First-principles data

At the r2SCAN+rVV10//rev-vdW-DF2 level, CH3CH2OH* → CH2CH2OH* + H* on Ir(111) with 2.5 nm⁻² of preadsorbed N,N'-dimethylacetamidinate (1.61 nm² cell, Me-amd: N,N'-dimethylacetamidinate) (remark: the same calculation in rev-vdW-DF2 missed its lab check on clean surfaces' barriers; any barrier to entering the layer is left out) shows a transition-state energy referenced to the vapour-phase reactant of 0.06 eV.